formula	system	theory	remark	result
O-site N dopant in a-InGaZnO₄	at an O site originally bonded to Ga at 1.86 Å, In at 2.17 Å, Zn at 2.18 Å, Zn at 2.19 Å	DD-PBE0	a learned potential made the glass; not checked against measurements, and a related check on crystals missed; one site in one model	energy change on filling the oxygen vacancy from ½N₂ (charge 0 before and -1 after, Fermi level at the conduction band edge, negative if favourable) -0.18 eV; energy change on filling the oxygen vacancy from ½N₂ (charge +2 before and -1 after, Fermi level at the conduction band edge, negative if favourable) -1.05 eV
N on O's site in amorphous In-Ga oxide (In:Ga = 1:1)	at an O site originally bonded to Ga at 1.81 Å, In at 2.05 Å, In at 2.21 Å	DD-PBE0	a learned potential made the glass; not checked against measurements, and a related check on crystals missed; one site in one model	energy change on filling the oxygen vacancy from ½N₂ (charge 0 before and -1 after, Fermi level at the conduction band edge, negative if favourable) 0.70 eV; energy change on filling the oxygen vacancy from ½N₂ (charge +2 before and -1 after, Fermi level at the conduction band edge, negative if favourable) -0.13 eV
chlorine substituting for oxygen in amorphous gallium zinc oxide with Ga:Zn = 1:1	at an O site originally bonded to Ga at 1.83 Å, Ga at 1.88 Å, Zn at 1.99 Å	HISS	a learned potential made the glass; not checked against measurements; one site in one model; includes a lasting rearrangement of the glass	energy change on filling the oxygen vacancy from ½Cl₂ (charge 0 before and +1 after, Fermi level at the conduction band edge, negative if favourable) -1.53 eV; energy change on filling the oxygen vacancy from ½Cl₂ (charge +2 before and +1 after, Fermi level at the conduction band edge, negative if favourable) -3.48 eV
N occupying the oxygen site in amorphous 2:1:2 In-Ga-Zn oxide	at an O site originally bonded to Ga at 1.82 Å, Ga at 1.85 Å, Zn at 1.98 Å	HSE06 (relaxed in HSE06)	a learned potential made the glass; not checked against measurements, and a related check on crystals missed; one site in one model	energy change on filling the oxygen vacancy from ½N₂ (charge 0 before and -1 after, Fermi level at the conduction band edge, negative if favourable) 0.18 eV; energy change on filling the oxygen vacancy from ½N₂ (charge +2 before and -1 after, Fermi level at the conduction band edge, negative if favourable) 0.65 eV
nitrogen substituting for oxygen in amorphous indium zinc oxide with In:Zn = 1:5	at an O site originally bonded to Zn at 1.96 Å, Zn at 1.99 Å, Zn at 2.01 Å, Zn at 2.09 Å	HSE06	a learned potential made the glass; not checked against measurements, and a related check on crystals missed; one site in one model	energy change on filling the oxygen vacancy from ½N₂ (charge 0 before and -1 after, Fermi level at the conduction band edge, negative if favourable) 0.51 eV; energy change on filling the oxygen vacancy from ½N₂ (charge +2 before and -1 after, Fermi level at the conduction band edge, negative if favourable) 1.11 eV
Cl occupying the oxygen site in amorphous 3:2:1 In-Ga-Zn oxide	at an O site originally bonded to Ga at 1.88 Å, Ga at 1.89 Å, In at 2.25 Å, In at 2.29 Å	HSE06 (relaxed in HSE06)	a learned potential made the glass; not checked against measurements; one site in one model	energy change on filling the oxygen vacancy from ½Cl₂ (charge 0 before and +1 after, Fermi level at the conduction band edge, negative if favourable) -0.85 eV; energy change on filling the oxygen vacancy from ½Cl₂ (charge +2 before and +1 after, Fermi level at the conduction band edge, negative if favourable) -1.32 eV
N occupying the oxygen site in amorphous 4:2:3 In-Ga-Zn oxide	mean over sites	HSE06 (relaxed in HSE06)	a learned potential made the glass; not checked against measurements, and a related check on crystals missed	energy change on filling the oxygen vacancy from ½N₂ (charge 0 before and -1 after, Fermi level at the conduction band edge, negative if favourable) 0.44 eV
F occupying the oxygen site in amorphous 1:3:2 In-Ga-Zn oxide	at an O site originally bonded to Ga at 1.82 Å, Zn at 1.99 Å, Zn at 2.00 Å, Zn at 2.02 Å	HISS	a learned potential made the glass; not checked against measurements; one site in one model	energy change on filling the oxygen vacancy from ½F₂ (charge 0 before and +1 after, Fermi level at the conduction band edge, negative if favourable) -4.30 eV; energy change on filling the oxygen vacancy from ½F₂ (charge +2 before and +1 after, Fermi level at the conduction band edge, negative if favourable) -5.41 eV
chlorine substituting for oxygen in amorphous indium zinc oxide with In:Zn = 1:3	mean over sites	r²SCAN	a learned potential made the glass; not checked against measurements	energy change on filling the oxygen vacancy from ½Cl₂ (charge 0 before and +1 after, Fermi level at the conduction band edge, negative if favourable) -2.32 eV; energy change on filling the oxygen vacancy from ½Cl₂ (charge +2 before and +1 after, Fermi level at the conduction band edge, negative if favourable) -1.33 eV
N occupying the oxygen site in amorphous 1:2:1 In-Ga-Zn oxide	at an O site originally bonded to Ga at 1.88 Å, Ga at 1.93 Å, Ga at 1.98 Å	HSE06 (relaxed in HSE06)	a learned potential made the glass; not checked against measurements, and a related check on crystals missed; one site in one model; includes a lasting rearrangement of the glass	energy change on filling the oxygen vacancy from ½N₂ (charge 0 before and -1 after, Fermi level at the conduction band edge, negative if favourable) -0.53 eV; energy change on filling the oxygen vacancy from ½N₂ (charge +2 before and -1 after, Fermi level at the conduction band edge, negative if favourable) -0.09 eV
fluorine substituting for oxygen in amorphous indium gallium oxide with In:Ga = 2:1	at an O site originally bonded to Ga at 1.90 Å, In at 2.03 Å, In at 2.18 Å	HISS	a learned potential made the glass; not checked against measurements; one site in one model	energy change on filling the oxygen vacancy from ½F₂ (charge 0 before and +1 after, Fermi level at the conduction band edge, negative if favourable) -4.68 eV; energy change on filling the oxygen vacancy from ½F₂ (charge +2 before and +1 after, Fermi level at the conduction band edge, negative if favourable) -4.90 eV
N occupying the oxygen site in amorphous 1:1:2 In-Ga-Zn oxide	at an O site originally bonded to Zn at 1.93 Å, Zn at 2.01 Å, In at 2.08 Å, Zn at 2.11 Å	DD-PBE0	a learned potential made the glass; not checked against measurements, and a related check on crystals missed; one site in one model	energy change on filling the oxygen vacancy from ½N₂ (charge 0 before and -1 after, Fermi level at the conduction band edge, negative if favourable) 1.00 eV; energy change on filling the oxygen vacancy from ½N₂ (charge +2 before and -1 after, Fermi level at the conduction band edge, negative if favourable) -0.72 eV